Computed values

Task: estimate the DFT (LDA) result for a film, in (010) orientation, of Cs₂Se (approx. thickness 10 Å, Rb instead of the outermost Cs).
Answer: ionization potential 3.23 eV

Task: estimate the r2SCAN+SOC result for a neutral N interstitial defect (Nᵢ) in AlPt₃Y₂Si₄ in P4̄m2 (30-atom supercell, elemental reference states) (remark: doubtful: it includes the strain energy of another functional's geometry).
Answer: formation enthalpy 0.25 eV